Calculated properties

1. Rb2K2HgBi2 (R-3m): r2SCAN+rVV10 shifted to the HSE06 gap refractive index perpendicular to the c axis at 589 nm 2.56, n_c(589 nm) 5.83
2. Mo1 Te6 W2 (No. 187): r2SCAN shifted to the HSE06 gap with spin–orbit coupling refractive index perpendicular to the c axis at 589 nm 4.70, n_c(589 nm) 3.71
3. Co1 O6 Sr4 (No. 167): r2SCAN+U shifted to the HSE06 gap refractive index perpendicular to the c axis at 589 nm 2.28, n_c(589 nm) 2.30
4. Na1 O8 Pu1 W2 (No. 82): r2SCAN shifted to the HSE06 gap refractive index perpendicular to the c axis at 589 nm 2.05, n_c(589 nm) 2.01